Calculated properties

Within r2SCAN meta-GGA, an O atom (bonded to 1 In, 1 Ga and 2 Zn; 3.71 Å from the defect) at an O vacancy holding one H (charge -1; as H on metal; the missing O was bonded to 1 In, 1 Ga and 2 Zn; nearest metals Zn at 1.6 Å, Zn at 1.9 Å, Ga at 2.2 Å, In at 2.6 Å and Ga at 3.0 Å) in amorphous InGaZnO4 quenched at 3 K/ps (remark: such values missed their lab check; a learned potential made the glass; metals trap two of the electrons, and in HSE06 such forms are almost never as stable as charge +1) is found to have a quadrupole coupling C_Q of ¹⁷O of -3.96 MHz and a field-gradient asymmetry η of 0.51.